| compound | symmetry | method | mass per unit volume [g/cm^3] | E_compound − E_competing phases [meV/atom] | cohesive energy (E_coh) [eV atom⁻¹] |
|---|---|---|---|---|---|
| BaCuInF7 | C2/c | r2SCAN | 5.23 | 9 | 4.41 |